Simulation summary

compound; case; functional; remark; log10(rate on oxidised TiN / rate on SiO₂) at 250 °C
TiN(111) bearing a full monolayer of O on the next N sites, one third of them capped with H, vs. amorphous SiO₂ at 4.1 OH/nm²; "initial uptake of MoCl5 after the inhibitor (dimethylamino)trimethylsilane (100 Pa; a full layer wherever it stays), under 10 Pa of precursor"; transition-state theory on optB88-vdW//r2SCAN+rVV10 (no better than guessing on published processes); "r2SCAN+rVV10 missed its lab check on sticking probabilities; first steps on ideal surfaces, not a film's selectivity; one patch of a glass that a learned potential made; the slab has a lower form; this approach missed its lab check on selectivity; uptake on oxidised TiN is rough"; 13.7